Computed values

Compound & Space group & Functional & Remark & Computed optical bandgap at the G0W0/BSE level [eV] \\
\hline
BaAl2H8 & R-3m & G0W0 with the Bethe-Salpeter equation (from r2SCAN) & estimated for the indirect exciton, with the direct one at 5.99 eV & 5.67 \\